nickel disilicide in Fm-3m, cubic, P randomly substituted for Si, c = 5.8/100 per lattice site, or 9% relative to Si sites only; DFT (PBEsol); shortest distance from P to the nearest P: 2.75 Å; shortest distance from P to the nearest Ni: 2.31 Å; shortest distance from P to the nearest Si: 2.62 Å; shortest distance from Ni to the nearest Ni: 3.76 Å; shortest distance from Ni to the nearest Si: 2.31 Å; shortest distance from Si to the nearest Si: 2.64 Å
tungsten in Im-3m, cubic, P randomly substituted for W, concentration of 3.0 per 100 host sites; DFT (PBEsol); shortest distance from P to the nearest P: 3.11 Å; shortest distance from P to the nearest W: 2.51 Å; shortest distance from W to the nearest W: 2.69 Å
tungsten disilicide in I4/mmm, tetragonal, P randomly substituted for Si, c = 3.2/100 per lattice site, or 5% relative to Si sites only; DFT (PBEsol); shortest distance from P to the nearest P: 2.70 Å; shortest distance from P to the nearest W: 2.53 Å; shortest distance from P to the nearest Si: 2.59 Å; shortest distance from W to the nearest W: 3.13 Å; shortest distance from W to the nearest Si: 2.56 Å; shortest distance from Si to the nearest Si: 2.56 Å
ruthenium in P6_3/mmc, hexagonal, P randomly substituted for Ru, concentration of 6.2 per 100 host sites; DFT (PBEsol); shortest distance from P to the nearest P: 3.00 Å; shortest distance from P to the nearest Ru: 2.39 Å; shortest distance from Ru to the nearest Ru: 2.51 Å